DFT results

With r2SCAN+rVV10, we obtain for the anatase polymorph of TiO2 with substitution of 1 Ti by La and 1 O by Cl in every 8 formula units (most stable of the configurations tested, unstressed, monoclinic Cm) (remark: not checked against measurements; the anatase cell is partly reconstructed) a mean bond length of La of 2.406 Å, an effective coordination number of La of 5.4, a mean bond length of Ti of 1.903 Å and an effective coordination number of Ti of 4.8.